Calculated properties

Task: estimate the RPBE-D3//r2SCAN+rVV10 result for C₂H₄ on bare low-quartz SiO₂(0001) with siloxane bridges (molecular adsorption, coverage 0.70 nm⁻²) (remark: not checked against measurements).
Answer: electronic adsorption energy ΔE_ads, exothermic negative -0.20 eV

Task: estimate the GGA-PBEsol result for Co substituting for Si at the coincidence interface of B20 CoSi(001) with Ta-terminated WC-type TaN(0001) (one antisite atom per 1.54 nm², matched at 8:21 surface cells, rotated by 0°, TaN strained by -0.5% and -1.5%) (remark: the same calculation in r2SCAN missed its lab check; an idealized interface, with no sites tried inside the TaN; the interface was relaxed in a higher electronic state; the conductor would break within itself first).
Answer: Rice–Wang ΔW_sep per antisite atom, antisite on the TaN fracture surface (negative = embrittling) 2.14 eV

Task: estimate the HSE06 result for orthorhombic Pca2_1 Hf₀.₅Zr₀.₅O₂ with Al and Ga on 3.12% and 3.12% of the cation sites and compensating V_O on 1.56% of the O sites (0 GPa, Hf₁₅Zr₁₅AlGaO₆₃ quasirandom supercell, single configuration) (remark: not checked against measurements).
Answer: a lattice parameter 5.254 angstrom, unit-cell parameter b 5.028 angstrom and c lattice parameter 5.064 angstrom

Task: estimate the rev-vdW-DF2//r2SCAN+rVV10 result for the reaction MoOCl4 → MoOCl3* + Cl* at a full inhibitor layer of trimethoxy(propyl)silane (bound by Si(nPr)(OMe)3 → SiC5H13O2* + CH2O* + ½ H2; 2.0 per nm²) on bare molybdenum(110) (lateral cell area: 1.54 nm²) (remark: not checked against measurements; an unconfirmed saddle; the inhibitors move aside, over an unknown barrier).
Answer: TS energy relative to separated reactants -3.33 eV and ΔE‡ (from the adsorbed state) 0.14 eV